Simulation summary

According to r2SCAN meta-GGA, Ba₃Ga₂TiO₈ (P3̄m1, No. 164) has a nearest neighbours (Ga–O) of 1.76 Å, a nearest neighbours (Ti–O) of 1.98 Å and a nearest neighbours (Ba–O) of 2.43 Å.
At the r2SCAN meta-GGA level, CrIr₄CuGa₂ (P4/mmm, No. 123) shows a nearest neighbours (Cr–Ir) of 2.59 Å, a nearest neighbours (Ir–Ga) of 2.59 Å and a nearest neighbours (Ir–Cu) of 2.60 Å.
At the r2SCAN meta-GGA level, LaIrP₂ (R3̄m, No. 166) shows a nearest neighbours (Ir–P) of 2.46 Å and a nearest neighbours (La–P) of 2.92 Å.
According to r2SCAN meta-GGA, LiMgRhH6 (P-43m) has a nearest neighbours (Rh–H) of 1.63 Å, a nearest neighbours (Mg–H) of 2.31 Å and a nearest neighbours (Li–H) of 2.34 Å.
At the r2SCAN meta-GGA level, Mn2AuSe4 (C2/m) shows a nearest neighbours (Au–Se) of 2.40 Å and a nearest neighbours (Mn–Se) of 2.49 Å.
At the r2SCAN meta-GGA level, CoRhAs (P4/nmm, No. 129) shows a nearest neighbours (Co–As) of 2.32 Å and a nearest neighbours (Rh–As) of 2.37 Å.
According to r2SCAN+rVV10, LiBaPaTe₃ (P2₁/m, No. 11) has a nearest neighbours (Li–Te) of 2.72 Å, a nearest neighbours (Pa–Te) of 3.11 Å and a nearest neighbours (Ba–Te) of 3.46 Å.
According to r2SCAN+rVV10, C6H18N4O4 (P21/c) has a nearest neighbours (H–O) of 0.98 Å, a nearest neighbours (H–N) of 1.01 Å, a nearest neighbours (C–H) of 1.09 Å and a nearest neighbours (C–O) of 1.27 Å.
At the r2SCAN meta-GGA level, LiYb2OsO6 (P21/c) shows a nearest neighbours (Os–O) of 1.95 Å, a nearest neighbours (Li–O) of 2.07 Å and a nearest neighbours (Yb–O) of 2.22 Å.
According to r2SCAN+rVV10, C20H10N4O2 (P-1) has a nearest neighbours (H–N) of 1.03 Å, a nearest neighbours (C–H) of 1.08 Å, a nearest neighbours (C–N) of 1.16 Å, a nearest neighbours (C–O) of 1.24 Å and a nearest neighbours (C–C) of 1.38 Å.
According to r2SCAN meta-GGA, Y₅UN₆ (C2/m, No. 12) has a nearest neighbours (U–N) of 2.33 Å and a nearest neighbours (Y–N) of 2.43 Å.
At the r2SCAN meta-GGA level, Ba₂Sr₃Pd (Immm, No. 71) shows a nearest neighbours (Sr–Pd) of 3.02 Å and a nearest neighbours (Ba–Sr) of 4.40 Å.
At the r2SCAN+rVV10 level, Hg₄CdSe₅ (I4̄m2, No. 119) shows a nearest neighbours (Cd–Se) of 2.64 Å and a nearest neighbours (Hg–Se) of 2.66 Å.
At the r2SCAN meta-GGA level, K₅Pb₂F₁₃ (C2/m, No. 12) shows a nearest neighbours (Pb–F) of 2.11 Å and a nearest neighbours (K–F) of 2.58 Å.
At the r2SCAN+U+rVV10 level, Cs2WBr2Cl4 (I4/mmm) shows a nearest neighbours (W–Cl) of 2.39 Å, a nearest neighbours (W–Br) of 2.59 Å and a nearest neighbours (Cs–Br) of 3.66 Å.
According to r2SCAN+rVV10, TlNpH₂Br₈ (P1̄, No. 2) has a nearest neighbours (H–Br) of 1.45 Å, a nearest neighbours (Np–Br) of 2.68 Å and a nearest neighbours (Tl–Br) of 3.22 Å.
According to r2SCAN+rVV10, SrAgVTe₃ (P2₁/m, No. 11) has a nearest neighbours (Ag–Te) of 2.74 Å, a nearest neighbours (V–Te) of 2.81 Å and a nearest neighbours (Sr–Te) of 3.29 Å.
At the r2SCAN meta-GGA level, LaScPt2Si2 (P-3m1) shows a nearest neighbours (Pt–Si) of 2.48 Å, a nearest neighbours (Sc–Pt) of 2.84 Å and a nearest neighbours (La–Si) of 3.29 Å.
According to r2SCAN meta-GGA, Pd₆SnSb₂ (P6̄2m, No. 189) has a nearest neighbours (Pd–Sb) of 2.64 Å and a nearest neighbours (Pd–Sn) of 2.72 Å.
According to r2SCAN+rVV10, C₄H₂O₄N₂ (P2₁/c, No. 14) has a nearest neighbours (H–N) of 1.03 Å and a nearest neighbours (C–O) of 1.21 Å.
At the r2SCAN meta-GGA level, Y₆CSe₂S₃ (C2/m, No. 12) shows a nearest neighbours (Y–C) of 2.46 Å, a nearest neighbours (Y–S) of 2.66 Å and a nearest neighbours (Y–Se) of 2.86 Å.
According to r2SCAN+rVV10, CsAuPuSe₃ (Cmcm, No. 63) has a nearest neighbours (Au–Se) of 2.54 Å, a nearest neighbours (Pu–Se) of 2.84 Å and a nearest neighbours (Cs–Se) of 3.60 Å.
According to r2SCAN meta-GGA, Sc₄Cu₃Au₂ (C2/m, No. 12) has a nearest neighbours (Cu–Cu) of 2.34 Å, a nearest neighbours (Sc–Cu) of 2.61 Å and a nearest neighbours (Cu–Au) of 2.76 Å.
According to r2SCAN+U+rVV10, Tl₆CoCl₈ (R3̄m, No. 166) has a nearest neighbours (Co–Cl) of 2.50 Å and a nearest neighbours (Tl–Cl) of 3.13 Å.
According to r2SCAN meta-GGA, Pd₂AuZn (P4/mmm, No. 123) has a nearest neighbours (Pd–Zn) of 2.59 Å and a nearest neighbours (Pd–Au) of 2.84 Å.
At the r2SCAN meta-GGA level, K₄InO₃ (P1̄, No. 2) shows a nearest neighbours (In–O) of 2.10 Å and a nearest neighbours (K–O) of 2.57 Å.
According to r2SCAN+rVV10, AuSn₃P (P2₁/m, No. 11) has a nearest neighbours (Sn–P) of 2.56 Å and a nearest neighbours (Au–Sn) of 2.75 Å.
At the r2SCAN meta-GGA level, Ti₂ZnIn (P4/mmm, No. 123) shows a nearest neighbours (Ti–Ti) of 2.85 Å and a nearest neighbours (Zn–In) of 2.85 Å.
At the r2SCAN+rVV10 level, C₁₇H₁₆F₂O₂ (P1̄, No. 2) shows a nearest neighbours (H–O) of 1.02 Å, a nearest neighbours (C–H) of 1.08 Å, a nearest neighbours (C–O) of 1.23 Å, a nearest neighbours (C–F) of 1.35 Å and a nearest neighbours (C–C) of 1.38 Å.
At the r2SCAN+rVV10 level, Rb(O2)F2 (P-1) shows a nearest neighbours (O–O) of 1.16 Å, a nearest neighbours (O–F) of 2.05 Å and a nearest neighbours (Rb–F) of 2.72 Å.
At the r2SCAN meta-GGA level, BaLa₇Mg₅Nb₃O₂₄ (P1, No. 1) shows a nearest neighbours (Nb–O) of 1.93 Å, a nearest neighbours (Mg–O) of 2.01 Å, a nearest neighbours (La–O) of 2.31 Å and a nearest neighbours (Ba–O) of 2.53 Å.
According to r2SCAN+rVV10, Cs2BeSnTe4 (Fddd) has a nearest neighbours (Be–Te) of 2.52 Å, a nearest neighbours (Sn–Te) of 2.73 Å and a nearest neighbours (Cs–Te) of 3.90 Å.